crystal; system; theory; remark; result
reaction of Zr(OH)3(OSi(OH)3) with H2O in water to yield Si(OH)4 and Zr(OH)4; 1 M undissociated species in pure water, implicit solvent only; ωB97M-V/SMD//B3LYP-D4; checked against only a few measurements; "Gibbs energy of reaction at 25 °C 12.7 kJ/mol; electronic energy of reaction 33.1 kJ/mol"
the third transition state in the aqueous cleavage of the Si-O bond of Si(OH)3-OSn(OH)3 (a cluster model of a silicate of Sn) by water (helped by H3PO4); "3 further explicit waters, etchant at 1 mol/L, associative path; at this point: H transfer"; B3LYP-D4/C-PCM; -; "Si-O distance (bond to the leaving group) 1.735 Å; magnitude of the imaginary frequency 492 cm-1"
OH⁻ attack on SiH2(SiH3)–Br (molecular model of silicon after a halogen etch) in water with rupture of the Si–Br bond; direct reaction in 1 M etchant without forming an adduct, 3 extra explicit solvent waters; ωB97M-V/C-PCM//B3LYP-D4; this method missed its lab check; "Gibbs energy of the reactant complex relative to the separated reactants (25 °C) 34.9 kJ/mol; Gibbs energy of the product complex relative to the separated reactants (25 °C) -113.3 kJ/mol"
interstitial B at the Σ3 (111)[1-10] symmetric tilt grain boundary in fluorite NiSi2; optimal segregation site, A = 0.88 nm² per solute atom; DFT (r2SCAN); -; "shortest B-Ni distance from the solute 1.94 Å; shortest B-Si distance from the solute 2.53 Å; Bader charge of the B solute -0.15 e; Voronoi volume of the B solute 13.9 Å³"
pair of neutral S and Os atoms in vacuum; spin-polarized (unrestricted), lowest state found; scalar-relativistic r2SCAN; -; "expectation value of S² (0.7 Å apart) 2.01; expectation value of S² (0.8 Å apart) 2.01; expectation value of S² (0.9 Å apart) 2.02; expectation value of S² (1 Å apart) 2.01; expectation value of S² (1.1 Å apart) 2.01; expectation value of S² (1.2 Å apart) 0.00"
Cl at the coincidence heterointerface formed by Ta-terminated trigonal Ta2N(0001) and Cu(111); most stable solute position, Γ = 1/0.72 atoms/nm², 13:9 interface supercell, twisted by 13.9°, Ta2N lattice strained -1.2% and -1.2%; DFT (r2SCAN); an idealized interface, with no sites tried inside the Ta2N; "shortest Cl-Cu distance from the solute 2.35 Å; shortest Cl-Ta distance from the solute 2.39 Å; shortest Cl-N distance from the solute 3.03 Å; Bader charge of the Cl solute -0.80 e; Voronoi volume of the Cl solute 13.6 Å³"
amorphous HfO2 with 6.7 OH per nm²; "tetrakis(tert-butoxo)hafnium adsorbed on a full inhibitor layer of butylphosphonic acid (bound by BuPO3H2 + OH* → PC4H10O3* + H2O; 3.3 per nm²), 1.19 nm² cell"; rev-vdW-DF2//r2SCAN+rVV10; "not checked against measurements; crowded by its periodic images; one patch of a glass that a learned potential made"; molecular adsorption energy (negative if bound) -0.88 eV
amorphous In-Ga-Zn oxide (In:Ga:Zn = 5:1:3); "O atom (neighbours Ga at 1.88 Å (which has 5 O), Zn at 1.90 Å (3 O), In at 2.22 Å (6 O), In at 2.51 Å (6 O); 3.14 Å from the defect) at an O vacancy holding one H (charge +1; as H on metal; the missing O was bonded to 1 Ga and 2 Zn; nearest metals Ga at 1.8 Å, Zn at 2.0 Å, Zn at 2.3 Å, Zn at 2.9 Å and Zn at 3.2 Å)"; HSE06 ΔSCF on r2SCAN geometries; "not checked against measurements; a learned potential made the glass; without the cell's charged background, about 0.2 eV higher per unit of positive charge"; core-level O 1s binding-energy shift (relative to its element's mean in the defect-free film) 0.42 eV
wurtzite BeO; vacancy–fluorine complex (Vac_O–F_O), charge +1, atom: F with 4 Be at 1.75 to 2.09 Å, part of the defect; HSE06 ΔSCF on r2SCAN geometries; such values missed their lab check, which had only other elements; core-level F 1s binding-energy shift (relative to F on O's site at charge +1) -0.28 eV
SF6 adsorbed on hydroxylated m-ZrO2(-111), 4.5 bridging OH nm⁻²; non-dissociative adsorption, θ = 0.75 nm⁻²; r2SCAN+rVV10; -; "net Bader charge on the adsorbate -0.03 e; vacuum level shift on adsorption -0.15 eV"
atomic C on the stepped Ir(211) surface; 1.4 C atoms per nm², energetically preferred site; rev-vdW-DF2; -; "height of C above the clean surface's top atoms 0.79 Å; distance from C to the nearest Ir 1.93 Å; Bader charge of C -0.44 e"
dimer-reconstructed Si(100)-(2×1) surface with each dimer atom capped by one Cl; "etch step (*Si)2SiCl2 → the surface without it + SiCl2(g) (SiCl2 leaving; once the site has reacted with 1 HCl), lateral cell area of 1.18 nm²"; r2SCAN+rVV10; includes the strain of a crowded layer; "zero-point correction to the activation barrier -0.06 eV; zero-point correction to the reaction energy (to the separated products) -0.10 eV"